First-principles data

compound & space group & case & method & remark & result \\
\hline
(101) surface of α-cristobalite SiO2 with a single-silanol density of 4.9 nm⁻² & - & C atom (in C6H17HfN2O; bonded to 3 H and N; 3.9 Å above the adsorbate-free surface's top heavy atom) of the adsorbed product of the step O-Hf(NEtMe)3* + H2O → O-Hf(NEtMe)2(OH)* + HNEtMe (earlier: Hf(NEtMe)4 binds at O-H and loses NEtMe as HNEtMe), θ = 0.61 nm⁻² & r2SCAN ΔSCF on r2SCAN+rVV10 geometries & its lab check passed, but had no case like this; the product may have lower forms & C 1s XPS binding energy referred to the vacuum level of the surface before adsorption and calibrated to a single measured peak 290.62 eV \\
amorphous multicomponent oxide with In, Ga and Zn cations in a mole ratio of 1:1:2 & - & O atom (bonded to 2 In and 2 Zn; 2.74 Å from the defect) at an O vacancy holding one H (charge -1; as H on metal; the missing O was bonded to 1 In, 1 Ga and 2 Zn; nearest metals In at 1.7 Å, In at 2.1 Å, Zn at 2.2 Å, Ga at 2.7 Å and Zn at 3.2 Å) & HSE06 on r2SCAN geometries & such values missed their lab check; a learned potential made the glass; metals trap two of the electrons, and in HSE06 such forms are almost never as stable as charge +1; includes a lasting rearrangement of the glass & ¹⁷O NMR quadrupolar coupling parameter C_Q -2.88 MHz \\
Si0.5Ge0.5(100)-(2×1), with one H on each dimer atom, after adsorbing 2.4 HF per nm² & - & removal of one surface atom as GeH2(g), surface unit cell of 1.23 nm² & HSE06//r2SCAN+rVV10 & not checked against measurements; a rebuilt layer, which a real surface needn't reach; an upper bound; one random arrangement of the alloy & lowest-energy removal cost among the sites examined, any ligands taken off the surface 2.83 eV \\
molybdenite (molybdenum disulfide) & P63/mmc & substitutional germanium impurity at the molybdenum site (GeMo), atoms exchanged with reservoirs of the pure elements & r2SCAN+rVV10 with HSE06 band edges & not checked against measurements & midgap formation energy 4.99 eV; favoured charge state with the Fermi energy at the middle of the band gap -1 e \\
H-covered Si(001)-2×1 & - & band of the Si-H stretch of SiH2 bonded to two Si (4 modes per cell) at the reacting site before the step H* + H* → H2(g) (with both atoms from the first of two neighbouring top atoms that aren't dimerised (SiH-H and SiH-H); each site atom also has an outer H), 2.4 nm² cell & DFT (PBEsol) & not checked against measurements & per-cell infrared absorption intensity for light polarized normal to the surface 21 km/mol \\
reaction Ni(tmeda)* → Ni* + tmeda* on Si-terminated NiSi2(111) & - & tmeda: tetramethylethylenediamine & optB88-vdW//rev-vdW-DF2 & the same calculation in rev-vdW-DF2 missed its lab check & barrier height from the adsorbed reactant to the transition state 0.46 eV \\
clean Ru(0001) surface & - & reaction HfI4 → HfI3* + I*, 1.01 nm² surface unit cell & RPBE//r2SCAN+rVV10 & not checked against measurements; other bonds change too & reaction energy to the adsorbed products relative to the separated reactants (annealed surface) -2.26 eV \\
monoclinic hafnium oxide & P21/c & substitutional gold impurity at the hafnium site (AuHf), charge -2, spin 1/2, about C1 symmetry, nucleus: O with 3 Hf at 2.13 to 2.18 Å and 1 Au at 2.23 Å, 2.23 Å from the atom with the most spin & hybrid DFT (HSE06) & - & p-projected spin magnetization within the atom's PAW sphere 0.102 electrons \\
clean TiN(100) surface after uptake of 16.8 F atoms/nm² & - & reaction HF(g) → F(surface) + 1/2 H2(g), surface unit cell of 0.71 nm² & rev-vdW-DF2//r2SCAN+rVV10 & not checked against measurements; a rebuilt layer, which a real surface needn't reach; the slab may be too thin & ΔEr averaged over coverage from 0 to this value -0.97 eV \\
•O=Hf2 center near the interface of a-HfO2 with single-layer WS2 & - & in the amorphous HfO2, 1.2 Å away from interface 1 & HSE06+D3(BJ) & one site in one model & net spin moment, q = -1 0.00 Bohr magnetons; shortest bond length of the O atom, to Hf, charge state -1 1.971 Å; IAO-based partial atomic charge on O at total charge -1 -0.78 e \\
Au_6 cluster on the clean GaAs(110) surface & - & lowest-energy geometry found, no chemical reaction with the support & r2SCAN+rVV10 & this method missed its lab check; the flat form isn't level & average adatom–adatom binding energy per atom of the cluster, isolated-adatom reference (positive = attractive) 0.67 eV; E_f/atom, referenced to the bulk metal 0.68 eV; average binding energy per atom of the supported cluster, free-atom reference (positive = bound) 3.14 eV; energy required to break up into separate 4- and 2-atom clusters on the surface 0.70 eV; energy required to break up into separate 3- and 3-atom clusters on the surface 0.55 eV \\
gas-phase ion-pair formation e⁻ + SnMe2I2 → SnMeI2⁻ + CH3⁺ + e⁻ & - & - & r2SCAN-D4//ωB97X-D3(BJ) & not checked against measurements & 0 K thermochemical threshold energy 9.52 eV \\